Computed values

- Zr3NiO [Cmcm]: Meep, on r2SCAN wire grid polarizer contrast ratio at 193 nm 15.2 dB, 193 nm transmittance as a wire-grid polarizer 28 %
- double perovskite Sr2AlSbO6: r2SCAN+rVV10 shear modulus G 122 GPa, modulus of elasticity 299 GPa
- CaMnSi [P4/nmm]: DFT (r2SCAN) shear modulus G 46 GPa, modulus of elasticity 108 GPa
- Th2CuC2 [#139], spin-orbit: if heavy: the Boltzmann equation for a metal (on r2SCAN's electron-phonon coupling, with PBEsol's spin-orbit correction) phonon-limited electrical resistivity at 300 K (r2SCAN, including any spin-orbit correction) 32.74 μΩ cm, r2SCAN electron-phonon resistivity at 300 K in the lowest-resistivity direction, including any SOC correction 31.58 μΩ cm, r2SCAN electrical resistivity anisotropy ratio (max/min, including any SOC correction) 1.06, r2SCAN electron mean free path at 300 K, including any spin-orbit correction 6.9 nm, Drude transport lifetime τ_tr at T = 300 K 12.3 fs, ρ(300 K) for 8 nm × 8 nm wire (r2SCAN, SOC-corrected where applicable) 63.8 μΩ cm
- MgNb4VO12 [#1]: Boltzmann equation in r2SCAN+U relative coherence contribution to the lattice thermal conductivity at 300 K (r2SCAN+U) 8 %, mean relative phonon linewidth at 300 K (r2SCAN+U) 2.1 %
- La3FeO6 [#36]: DFT (r2SCAN) maximum longitudinal piezoelectric strain coefficient 1.5 pC/N, piezoelectric coefficient e_33 along the direction of its maximum 0.12 C/m2, max. clamped-film piezoelectric constant e31,f 0.33 C/m2, hydrostatic piezoelectric coefficient d_h 1.7 pC/N, minimum principal converse piezoelectric coefficient d with the field along the polar axis -0.82 pC/N, maximum shear piezoelectric coefficient 3.8 pC/N
- Nd3AlO6 [#36]: DFT (r2SCAN) shear modulus G 58.9 GPa, modulus of elasticity 155 GPa
- β-CaB4O7: hybrid DFT (HSE06) calculated band-gap energy 8.54 eV